Compound	Symmetry	Case	Functional	Remark	Result
ZnInGa intermetallic	C2/m, no. 12	(001)-oriented surface, 11.9 Å thick film	MVS	doubtful: the run may have ended in a false, metastable or unconverged electronic or spin state	work function Φ 4.19 eV
PdCuAl2	P4/mmm	neutral Cu-on-Pd antisite, 32-atom cell, from the pure elements	PET-OMAD-S (machine-learned potential)	-	formation energy E_f 1.50 eV